Computed values

| crystal | symmetry | system | method | remark | result |
|---|---|---|---|---|---|
| Al2NiSr (11-20) surface | R3m | 8.4 Å thick layer | DFT-PBEsol | - | work function Φ 3.54 eV |
| TaIrZn2 | I-4m2 | (100) surface, 4.2 Å film | vdW-DF-C09 | - | work function Φ 3.59 eV |
| N2ScY (110) surface | I4_1/amd | 9.9 Å thick layer | HSEsol | - | VBM depth below vacuum 3.67 eV |
| BaCoGa4 | Pmma | Au atom occupying a Co lattice site, substituted fraction x = 1/4 | DFT-r2SCAN | - | lattice parameter along the a axis 7.773 angstrom; cell parameter along the b axis 4.065 angstrom; cell parameter along the c axis 7.852 angstrom; average distance from the dopant site to its 8 nearest neighbors 2.695 angstrom; volume change per atom 3.004 % |
| Cd2CuP2O8 | P-1 | (001) surface, 19.5 Å film | DFT-HSE06 | - | VBM depth below vacuum 7.80 eV |
| orthorhombic perovskite zinc metagermanate | - | Si atom occupying a Ge lattice site, substituted fraction x = 1/8 | WC | doubtful: it includes the strain energy of another functional's geometry | substitution energy E_sub -3.09 eV |
| Al2GaS3 | C2/m | - | HSE06+D3(BJ) | doubtful: it includes the strain energy of another functional's geometry | energy relative to the composition-weighted average of GaS and AlS in their C2/m forms -3.296 meV atom⁻¹ |
| MgSiTe4Tl2 | I-42m | - | TASK | - | calculated bandgap energy 1.67 eV |
| AlGaPt2Sr | I-4m2 | Au atom occupying a Pt lattice site, substituted fraction x = 1/10 | DFT-HSE06 | - | average DOS within approximately ±0.4 eV of the Fermi level 0.386 states/eV per atom |
| Y6RuGa2 | P31m | - | DFT-HSE06 | doubtful: the average over energy may be far from the value at the Fermi level itself, and can even change the other way | average DOS within approximately ±0.4 eV of the Fermi level 0.720 states/eV per atom |
| Ba3MnN3 | P6_3/m | Sr atom occupying a Ba lattice site, substituted fraction x = 1/12 | DFT-PBEsol | doubtful | M_tot per cell 3.618 μB |
| gamma-Nb4N3 | I4/mmm | Pb substituting for Nb (5-fold site), 1 in 20 | DFT-HSE06 | - | substitution energy E_sub 6.09 eV |
| Se10Sn3Zr2 | C2/m | two-dimensional (2D) nanosheet, 1L | LDA (VWN) | - | calculated minimum direct band gap 0.833 eV |
| AlAsIn2N2 | P3m1 | neutral In-site vacancy (4-fold site), 24-atom cell, μ_i = μ_i(pure element) | DFT-PBEsol | - | E_f 4.87 eV |
| AgAuBr10K4 | P4mm | - | B3PW91 | doubtful: it includes the strain energy of another functional's geometry | energy relative to the composition-weighted average of K2AgBr5 and K2AuBr5 in their I4mm forms 0.251 meV atom⁻¹ |
| Ga2InO6Sc | Cm | neutral Ga-site vacancy (4-fold site), 30 atoms per supercell | DFT-r2SCAN | - | M_tot per cell 3 μB; highest spin magnetic moment among all atomic sites 0.821 μB |
| In2MgSc3 | - | slab model of the (10-10) surface, approximately 9 Å thick, {211} in cubic notation, with gallium replacing the outermost indium | DFT-PBEsol | - | work function Φ 3.60 eV |
| S2SeTeZn4 | P-4m2 | - | DD-r2SCANH | - | calculated largest spacing between adjacent energy levels near the Fermi level 2.475 eV; calculated E_LUMO − E_HOMO 2.475 eV |
| HfSi2Ti2 (100) surface | P4/mbm | 10.3 Å thick layer | r2SCAN+SOC | - | work function Φ 3.91 eV |
| Hg2SiTe4 | I-42m | (101) surface, 11.1 Å film | DFT-PBEsol | - | VBM depth below vacuum 5.15 eV |
| Mg5Pd | P4/mmm | neutral Mg-site vacancy (site 2 of 3), palladium-rich, 24 atoms/cell | r2SCAN+SOC | doubtful: it includes the strain energy of another functional's geometry | E_f 1.40 eV |
| CdCu2S4Si | Pmn2_1 | Se atom occupying a S lattice site (site 1 of 3), substituted fraction x = 1/16 | r2SCAN+D3(BJ) | - | substitution energy E_sub 0.53 eV |
| In2GaAlN2P2 | Pm | - | DFT-PBEsol | - | energy relative to the composition-weighted average of Ga3AlN2P2 and In3AlN2P2 in their R3m forms -11.59 meV atom⁻¹ |
| Ni2O8SrV2 | R-3 | F atom occupying an O lattice site (4-fold site), substituted fraction x = 1/32 | DFT-r2SCAN | - | M_tot per cell 1 μB; highest spin magnetic moment among all atomic sites 1.622 μB |
| Hf6InPb | P-6m2 | - | DFT-HSE06 | doubtful: it includes the strain energy of another functional's geometry | E_f -0.10 eV per atom |
| 4Hc-tantalum diselenide | - | Sn atom occupying a Ta lattice site (site 1 of 2), substituted fraction x = 1/12 | BEEF-vdW | doubtful: it includes the strain energy of another functional's geometry | substitution energy E_sub 3.18 eV |
| Ag3Se3Sn | R-3 | Ga atom occupying a Sn lattice site, substituted fraction x = 1/4 | DFT-PBEsol | - | average DOS within approximately ±0.4 eV of the Fermi level 0.281 states/eV per atom |
| Sc3As2Te | C2/m | - | DFT-r2SCAN | - | Debye temperature from elastic wave velocities 384.3 K |
| A15 chromium | - | substitutional Co (12-fold site), substituted fraction x = 1/32 | DFT-PBEsol | - | average DOS within approximately ±0.4 eV of the Fermi level 0.888 states/eV per atom |
| bismuth oxyselenide | I4/mmm | Ru atom occupying a Bi lattice site, 3.85% Ru doping | DD-RSH-CAM | - | calculated largest spacing between adjacent energy levels near the Fermi level 1.267 eV; calculated E_LUMO − E_HOMO 1.267 eV; M_tot per cell 5 μB; highest spin magnetic moment among all atomic sites 3.555 μB |
| Cl2CoS2 (001) surface | C2/m | 20.9 Å thick layer | r2SCAN+rVV10 | doubtful: a missing or small moment may come from starting with too little spin, or none | work function Φ 6.04 eV |
| AlCNNb | P3m1 | neutral antisite N on the Al sublattice (next to 4 C), 36 atoms per supercell | DFT-r2SCAN | - | average DOS within approximately ±0.4 eV of the Fermi level 0.171 states/eV per atom |